Simulation summary

PW91 predicts that HfSnO4 (I41md) has a directionally averaged hole effective mass (harmonic mean) of 1.766 m0.

revPBE gives zinc-blende InP (F-43m) (-2.25% uniaxial strain along [001], other dimensions held) a directionally averaged hole effective mass (harmonic mean) of 0.099 m0, a total energy per atom referenced to zero strain of 3.584 meV atom⁻¹ and a longitudinal stress in uniaxial tension (+) or compression (−) of -1.895 GPa. Experimentally, unstrained InP (sphalerite, F-43m) has a hole mass of 0.4 m_e.

DFT-LDA gives Al2 As1 Ga1 P2 (I-4m2) a directionally averaged hole effective mass (harmonic mean) of 0.259 m0, a shear modulus (VRH average) of 47.72 GPa, a VRH-averaged elastic modulus E of 120.5 GPa, a second-order elastic constant C11 of 158.0 GPa and a second-order elastic constant C12 of 33.01 GPa.

DFT (PBE) predicts that wurtzite BN has a directionally averaged hole effective mass (harmonic mean) of 0.695 m0.

PBE+D3 predicts that Al1 Ga1 N2 (P3m1) has a directionally averaged hole effective mass (harmonic mean) of 0.635 m0.

revPBE predicts that cubic BAs (F-43m) (+3% biaxial strain in the (001) plane, other dimensions held) has a directionally averaged hole effective mass (harmonic mean) of 0.217 m0.

DFT (PBEsol) gives Cl1 Na1 a directionally averaged hole effective mass (harmonic mean) of 1.249 m0, a shear modulus (VRH average) of 15.29 GPa, a VRH-averaged elastic modulus E of 38.36 GPa, a second-order elastic constant C11 of 55.34 GPa and a second-order elastic constant C12 of 11.32 GPa. As measured, it has a shear modulus of 14.9 GPa (halite, isotropic polycrystal average), a Young's modulus of 40 GPa (rock salt), a C11 of 49.36 GPa (Cl1 Na1 type, single crystal, 300 K) and a C12 of 12.6 GPa (single crystal, 300 K, adiabatic, ultrasonic).

TPSS predicts that cubic CaF2 (ε_biax = -1.5% in the (001) plane, all other strains zero) has a directionally averaged hole effective mass (harmonic mean) of 1.890 m0.